crystal & symmetry & case & theory & remark & result \\
\hline
TiNbV & No. 129 & neutral missing Nb atom (Va_Nb), 24-atom cell, from the pure elements & r2SCAN+D3(BJ)-ATM & - & formation energy 2.23 eV \\
InAl4As2Sb3 & No. 8 & - & PBEsol & - & cell volume per atom 27.3 A^3/atom \\
Pd6AgBi & P4/mmm & - & SOGGA & - & cell volume per atom 15.7 A^3/atom \\
HfPt2S6 & No. 148 & freestanding sheet, 1 layer & rVV10 & - & IP 6.36 eV \\
ScZnGaO4 & R3m & P substituting for O (next to 3 Sc and 1 Zn), 1 in 16 & SevenNet-l3i5 (machine-learned potential) & - & substitution energy 5.65 eV \\
Ga4NPAs2 & No. 38 & neutral missing As atom (v_As), 32-atom cell, from the pure elements & HSE06 & doubtful: it includes the strain energy of another functional's geometry & formation energy 2.21 eV \\
CaYRh2 & No. 123 & (110) surface, 4.8 Å film & r2SCAN+D3(BJ)-ATM & - & density of electronic states g(E) within roughly 0.2 eV on either side of the Fermi level 0.560 states/eV per atom \\
La2YSc & No. 160 & - & r2SCAN+SOC & - & density of electronic states g(E) within roughly 0.2 eV on either side of the Fermi level 1.435 states/eV per atom; mean carrier speed at the Fermi energy 2.236 10⁵ m/s \\
RbGdSe2 & No. 166 & - & HISS & - & magnetic moment 1.75 Bohr magnetons per atom \\
TiNb3C3 & No. 160 & (11-20) surface, 6.2 Å film & HSEsol & - & calculated Eg 0.00 eV \\
MoCo3Al2 & No. 123 & (110) surface, 7.7 Å film & PBEsol & - & avg. NN distance rNN 2.424 angstrom; separation of the film's two opposite outermost atomic planes 6.179 angstrom; smallest interatomic separation 2.381 angstrom \\
AgCrO3F & No. 12 & substitutional N on the O site (N_O) (1-fold site), 8.33% N & HSE06+D3(BJ) & - & calculated HOMO-LUMO gap 1.450 eV; net spin magnetic moment per cell 1 Bohr magnetons; highest spin moment of any atom 0.513 Bohr magnetons \\
Rb3NiO2 & - & (100) film, about 9 Å thick, with Cs for the outermost Rb & HSE06 & - & IP 2.24 eV \\
YbCoIn5 & No. 123 & substitutional Pb on the In site (Pb_In) (12-fold site), 1 in 20 & HSE06 & doubtful & density of electronic states g(E) within roughly 0.4 eV on either side of the Fermi level 0.342 states/eV per atom \\
Sc3C & No. 166 & - & HSE06 & - & density of electronic states g(E) within roughly 0.2 eV on either side of the Fermi level 0.896 states/eV per atom; mean carrier speed at the Fermi energy 2.146 10⁵ m/s \\
Sr2TiGaO6 & No. 225 & neutral missing Sr atom (v_Sr), 30-atom cell & PBEsol & - & density of electronic states g(E) within roughly 0.4 eV on either side of the Fermi level 0.733 states/eV per atom \\
H-phase Ti2AlN & - & substitutional P on the N site (P_N), 1 in 8 & HSE06 & - & substitution energy 3.40 eV \\
Cs2SrCdAs2 & No. 115 & substitutional Ge on the As site (Ge_As), 1 in 16 & r2SCAN+rVV10 & - & net spin magnetic moment per cell 1 Bohr magnetons; highest spin moment of any atom 0.484 Bohr magnetons \\
SiGe & Cm & (010) surface, 5.9 Å film, hydrogen-capped & HSE06@PBE & - & calculated lowest direct bandgap 2.120 eV \\
In6Ga2PtO8 & No. 225 & - & LDA & - & calculated Eg 0.68 eV \\
Cs3RbHg2Sn2 & Pm & K substituting for Rb, 1 in 4 & r2SCAN+D3(BJ)-ATM & - & substitution energy 0.04 eV \\
C4N2H12Cl & No. 14 & - & r²SCAN & - & volumetric mass density 1.260 g cm⁻³; avg. NN distance rNN 1.132 angstrom; lattice parameter a 5.848 angstrom; length of lattice vector b 12.33 angstrom; c-axis lattice parameter 9.185 angstrom; β angle of the conventional unit cell 100.4 ° \\
Y3Sn7 & No. 65 & - & r²SCAN & - & E_form -0.57 eV atom⁻¹ \\
BaGaAlTe4 & - & (100)-oriented film, about 8 Å thick (on the ordered crystal's own axes), with S for the outermost Te & HSEsol & - & electron affinity 2.97 eV \\
WReSe4 & - & freestanding sheet & PET-OMat-S (machine-learned potential) & - & E_form -0.36 eV atom⁻¹ \\
Nb3Si5C8 & P3m1 & Sb substituting for Si (site 5 of 5), 20% Sb & HSE06 & - & density of electronic states g(E) within roughly 0.4 eV on either side of the Fermi level 0.228 states/eV per atom \\
SrAuSi & No. 164 & substitutional Ba on the Sr site (Ba_Sr), 1 in 18 & vdW-DF3-opt2 & - & density of electronic states g(E) within roughly 0.4 eV on either side of the Fermi level 0.632 states/eV per atom \\
Ba2CuP2O8 & - & (001)-oriented film, about 13 Å thick, with S for the outermost O & HSE06 & - & calculated Eg 1.35 eV \\
Pd & Fm-3m & Re substituting for Pd, 1 in 27 & r2SCAN+D3(BJ)-ATM & - & density of electronic states g(E) within roughly 0.4 eV on either side of the Fermi level 1.452 states/eV per atom \\
Ba2OsInO6 & No. 225 & - & AM05 & not the ground state & highest spin moment of any atom 1.807 Bohr magnetons \\
Hf2Ni3CuAl2 & P3m1 & (11-20) surface, 4.1 Å film & HSE12s & - & calculated Eg 0.00 eV \\
TeAsCl & No. 186 & freestanding sheet, 2 layers & r2SCAN+rVV10 & - & hole eff. mass (directional harmonic avg.) 0.829 m₀ \\